DFT results

Compound & Symmetry & System & Functional & Formation energy per atom [eV per atom] \\
\hline
Zr5BSb3 & P63/mcm & - & r2SCAN & -0.9 \\
La$_{4}$O$_{19}$Re$_{6}$ & I23 & - & r2SCAN & -2.5 \\
Cd$_{4}$STe$_{3}$ & Pmn2$_{1}$ & - & r²SCAN+rVV10 & -0.6 \\
InS$_{3}$Sc & R$\bar{3}$ & - & r²SCAN+rVV10 & -1.5 \\
double perovskite BiLaO$_{6}$Sr$_{2}$ & - & - & r²SCAN+rVV10 & -2.7 \\
Hf$_{2}$N$_{2}$Y & Immm & - & r2SCAN & -1.6 \\
Ag$_{3}$Ga$_{2}$InSe$_{6}$ & I$\bar{4}$ & - & r²SCAN+rVV10 & -0.5 \\
GeNa$_{3}$Te$_{3}$ & P2$_{1}$/c & - & r2SCAN & -0.8 \\
1T-silicon ditelluride & P$\bar{3}$m1 & - & vdW-DF3-opt2 & 0.1 \\
AlCuTe$_{4}$Zn$_{2}$ & I$\bar{4}$ & - & r2SCAN & -0.5 \\
Ga$_{6}$Mn$_{5}$ & C2/m & ISPIN = 1 & r2SCAN & 0.3 \\
Bi2NiTcO6 & C2/c & - & r²SCAN+U & -1.4 \\
YAB (YAl3(BO3)4) & R32 & - & r²SCANh & -3.1 \\
CdCu$_{2}$Se$_{2}$SnTe$_{2}$ & Fmm2 & - & HSE06 & -0.4 \\
F$_{5}$LiV & C2/c & - & r²SCAN+U & -3.1 \\
Ge$_{6}$Y$_{5}$ & Cmmm & - & r2SCAN & -0.9 \\